First-principles data

Formula & System & Functional & Remark & Result \\
\hline
adsorbed RuO(OH) on Ru(10$\bar{1}$5) & - & r2SCAN+rVV10//rev-vdW-DF2 & the same calculation in rev-vdW-DF2 missed its lab check & formation energy (against Ru(s), H2O(g) and H2(g)) -1.06 eV \\
adsorbed CH$_{3}$C(O)CHCCH on Mo(321) & - & r2SCAN+rVV10//rev-vdW-DF2 & the same calculation in rev-vdW-DF2 missed its lab check & formation energy (against CH4(g), H2O(g) and H2(g)) 2.91 eV \\
interstitial Cl in amorphous InGaZnO4 of low density (4.75 g/cm³) & at a site where it rests at charge -1 as a chloride ion, with Cl bonded to Zn at 2.36 Å, Zn at 2.37 Å, Fermi level at the conduction band minimum, against ½Cl2 & DD-PBE0 & a learned potential made the glass; not checked against measurements; one site in one model & formation energy (charge -1) -2.20 eV \\